PBEsol run on LiWO2 (space group R-3m, no. 166) finished: density = 10.38 g/cm³, mean distance to the nearest neighbour = 2.068 Å, lattice constant a = 2.754 Å, lattice constant c = 16.28 Å, mean distance from the W site to its 6 nearest neighbours = 2.135 Å
PBE run on Ni (space group Fm-3m), spins alternating (001) planes finished: density = 9.006 g/cm³, mean distance to the nearest neighbour = 2.482 Å [experiment: Ni (fcc, Fm-3m): density = 8.9 g/cm³ (298 K)]
rev-vdW-DF2 run on Ga4SeTe5 (space group Cm, no. 8) finished: density = 6.066 g/cm³, mean distance to the nearest neighbour = 2.728 Å, lattice constant a = 15.64 Å, lattice constant b = 3.959 Å, lattice constant c = 8.856 Å, β of the conventional cell = 96.25 °
PBEsol run on TaNb5C6 (space group Pmm2, no. 25) finished: density = 8.760 g/cm³, mean distance to the nearest neighbour = 2.254 Å, lattice constant a = 3.027 Å, lattice constant b = 8.579 Å, lattice constant c = 5.237 Å, mean distance from the C site to its 6 nearest neighbours = 2.257 Å
rVV10 run on SnGeSb4S8 (space group C2/m) finished: density = 4.489 g/cm³, mean distance to the nearest neighbour = 2.721 Å, lattice constant a = 25.13 Å, lattice constant b = 3.979 Å, lattice constant c = 6.950 Å, β of the conventional cell = 95.43 °
PBEsol run on Pb4Mg4S7Se (space group Cm) finished: density = 4.749 g/cm³, mean distance to the nearest neighbour = 2.566 Å, lattice constant a = 16.55 Å, lattice constant b = 8.641 Å, lattice constant c = 6.011 Å, β of the conventional cell = 90.20 °
PBEsol run on GaSc4N5 (space group I4/m) finished: density = 4.887 g/cm³, mean distance to the nearest neighbour = 2.201 Å, lattice constant a = 6.992 Å, lattice constant c = 4.442 Å, mean distance from the Ga site to its 6 nearest neighbours = 2.209 Å
PBEsol run on BaZrO3 (space group I4/mcm, no. 140) finished: density = 6.275 g/cm³, mean distance to the nearest neighbour = 2.247 Å, lattice constant a = 5.910 Å, lattice constant c = 8.382 Å, mean distance from the Ba site to its first shell of neighbours = 2.913 Å [experiment: BaZrO3 (cubic, Pm-3m): density = 6.26 g/cm³ (theoretical (X-ray) density)]
PBEsol run on Y6ScGaN8 (space group C2/m, no. 12) finished: density = 5.914 g/cm³, mean distance to the nearest neighbour = 2.336 Å, lattice constant a = 21.86 Å, lattice constant b = 3.348 Å, lattice constant c = 5.865 Å, β of the conventional cell = 95.95 °
PBEsol run on spinel Mg2GeO4, biaxial ε∥ = +2%, (110) plane finished: density = 4.245 g/cm³, mean distance to the nearest neighbour = 1.880 Å, shortest distance from O to its first shell of neighbours = 1.798 Å, longest distance from O to its first shell of neighbours = 1.805 Å, strain normal to the (110) plane = -1.149 % [experiment: unstrained Mg2GeO4 (spinel, Fd-3m): density = 4.389 g/cm³ (single crystal, 298 K)]
PBEsol run on vacancy-ordered double perovskite Rb2SnCl6 (space group Fm-3m, no. 225) finished: density = 3.269 g/cm³, mean distance to the nearest neighbour = 2.691 Å, lattice constant a = 10.07 Å, mean distance from the Rb site to its 12 nearest neighbours = 3.561 Å [experiment: a = 10.137 Å (cubic, 293 K, X-ray diffraction)]
PBE run on cubic Laves phase NaPt2 finished: density = 12.61 g/cm³, mean distance to the nearest neighbour = 2.834 Å, lattice constant a = 7.579 Å, mean distance from the Na site to its 16 nearest neighbours = 3.177 Å [experiment: a = 7.48 Å (C15 Cu2Mg type)]
PBE run on InP, biaxial ε∥ = -0.5%, (001) plane finished: density = 4.594 g/cm³, mean distance to the nearest neighbour = 2.577 Å, shortest distance from P to its first shell of neighbours = 2.577 Å, longest distance from P to its first shell of neighbours = 2.577 Å, strain normal to the (001) plane = 0.525 % [experiment: unstrained InP (F-43m): density = 4.81 g/cm³]
PBE run on RuNi3Si2 (space group P-3m1, no. 164) finished: density = 7.985 g/cm³, mean distance to the nearest neighbour = 2.373 Å, lattice constant a = 3.930 Å, lattice constant c = 5.183 Å, mean distance from the Ru site to its 14 nearest neighbours = 2.633 Å
LDA run on LiNbO3 (space group C2/m, no. 12) finished: density = 4.315 g/cm³, mean distance to the nearest neighbour = 1.961 Å, lattice constant a = 4.974 Å, lattice constant b = 9.532 Å, lattice constant c = 4.927 Å, β of the conventional cell = 103.0 ° [experiment: LiNbO3 (point group 3m, R3c): density = 4.7 g/cm³ (single crystal)]
r2SCAN run on LiPdGa2 (space group Pm-3m, no. 221) finished: density = 7.210 g/cm³, mean distance to the nearest neighbour = 2.656 Å, lattice constant a = 6.152 Å
PBE+D3(BJ) run on Zn3S2Se (space group C222, no. 21) finished: density = 5.079 g/cm³, mean distance to the nearest neighbour = 2.388 Å, lattice constant a = 3.787 Å, lattice constant b = 6.668 Å, lattice constant c = 8.785 Å, mean distance from the Zn site to its 2 nearest neighbours = 2.375 Å
PBE run on CuAu-ordered AlGaN2 (space group P-4m2, no. 115) finished: density = 4.624 g/cm³, mean distance to the nearest neighbour = 1.923 Å, lattice constant a = 3.168 Å, lattice constant c = 4.462 Å, mean distance from the Al site to its 4 nearest neighbours = 1.907 Å
PBEsol run on Mg3MnO4 (space group Pm-3m, no. 221), biaxial ε∥ = -2%, (001) plane finished: density = 4.212 g/cm³, mean distance to the nearest neighbour = 2.088 Å, shortest distance from Mg to its first shell of neighbours = 2.088 Å, longest distance from Mg to its first shell of neighbours = 2.168 Å, strain normal to the (001) plane = 1.715 %
PBEsol run on InAgO (space group P4/mmm, no. 123) finished: density = 7.788 g/cm³, mean distance to the nearest neighbour = 2.271 Å, lattice constant a = 3.397 Å, lattice constant c = 4.411 Å, mean distance from the Ag site to its 4 nearest neighbours = 2.402 Å
PBEsol run on InGaNSb (space group P3m1, no. 156) finished: density = 6.210 g/cm³, mean distance to the nearest neighbour = 2.183 Å, lattice constant a = 3.876 Å, lattice constant c = 6.582 Å, mean distance from the N site to its 4 nearest neighbours = 2.207 Å
PBEsol run on SrPbTi2O6 (space group P4/mmm, no. 123) finished: density = 6.782 g/cm³, mean distance to the nearest neighbour = 2.109 Å, lattice constant a = 3.904 Å, lattice constant c = 7.815 Å, mean distance from the Pb site to its 12 nearest neighbours = 2.781 Å
PBEsol run on Ti4CP (space group I-4m2) finished: density = 4.237 g/cm³, mean distance to the nearest neighbour = 2.146 Å, lattice constant a = 4.490 Å, lattice constant c = 9.117 Å, mean distance from the P site to its 6 nearest neighbours = 2.279 Å
PBEsol run on Al2PSb (space group R3m, no. 160) finished: density = 3.484 g/cm³, mean distance to the nearest neighbour = 2.450 Å, lattice constant a = 4.106 Å, lattice constant c = 20.25 Å, mean distance from the Al site to its 4 nearest neighbours = 2.524 Å